Calculated properties

Task: estimate the transition-state theory on rev-vdW-DF2//r2SCAN+rVV10 result for the reaction O-H* + Ru(EtCp)2 → O-Ru(EtCp)* + EtCpH (Ru(EtCp)2 = bis(ethylcyclopentadienyl)ruthenium) at a full inhibitor layer of hexamethyldisilazane (bound by SiMe3(NHSiMe3) + H* → SiC3H9* + SiC3H11N; 0.7 per nm²) on methylated a-SiO2 representing SiOCH, with surface densities of 2.8 nm⁻² for Si-CH3 and 1.4 nm⁻² for OH (1.45 nm² slab cell, gas phase at 10 Pa) (remark: not checked against measurements; one patch of a glass that a learned potential made; the slab may have a lower form; with estimated vibrations).
Answer: Arrhenius activation energy at 250 °C, relative to the adsorbed state 2.32 eV, common logarithm of the forward reaction rate coefficient (per second, from the adsorbed state) at 250 °C -9.2, log10 of the backward rate constant (s⁻¹) at 250 °C 7.1, Arrhenius activation energy for desorption of the gaseous product at 250 °C 1.46 eV, log10 of the first-order rate constant for desorption of the gaseous product in s⁻¹ at 250 °C 5.2 and lg of the reactive collision probability at the surface at 250 °C -24.2